Compound	Symmetry	System	Method	Remark	Work function φ [eV]
Sc8Ta (001) surface	I4/mmm	6.7-Å-thick slab	GGA-PBEsol	-	3.28
Pd3AuCu (001) surface	C2/c	8.9-Å-thick slab	r²SCAN	-	5.21
Nb2RuTe4	-	(110) surface slab, ~11 Å thick, indexed on the ordered crystal's axes, outermost Te replaced by S	GGA-PBEsol	-	4.71
Co2AgAl3 (110) surface	P4/mmm	10.0-Å-thick slab	r²SCAN	-	4.79
MnAu3 (100) surface	I4/mmm	6.0-Å-thick slab	HSE	-	4.67
CaScPt2Al (100) surface	I-4m2	12.5-Å-thick slab	r²SCAN	-	3.43
Nb4SiBi2	-	(100) film, about 10 Å thick (on the ordered crystal's own axes), with Ti for the outermost Nb	GGA-PBEsol	-	4.25
InGa2Al2Sb5 (010) surface	Cm	6.6-Å-thick slab	GGA-PBEsol	-	4.78
MgCoO3 (0001) surface	R-3	4.5-Å-thick slab	r²SCAN	doubtful	3.65
Zr2ZnIn (110) surface	Pmmm	9.9-Å-thick slab	WC	-	3.86
Fe3SnGe	-	(10-11) surface slab, ≈8-Å-thick layer, indices in the ordered crystal's lattice basis	r²SCAN	doubtful	4.67
Ti5VRh6 (001) surface	Immm	12.1-Å-thick slab	r2SCAN+D3(BJ)	-	4.31
LaAu4AgGa2 (11-20) surface	R-3m	11.1-Å-thick slab	HSE	-	4.00
PtPd8	I4/mmm	(001) surface, 3.9 Å film	GGA-PBEsol	-	5.31
Hf2IrAl3 (10-10) surface	P63/mmc	9.0-Å-thick slab	N12	-	3.59
Sr6Rh2Ag	P-31m	(11-20) surface, 3.7 Å film	r²SCAN	-	2.47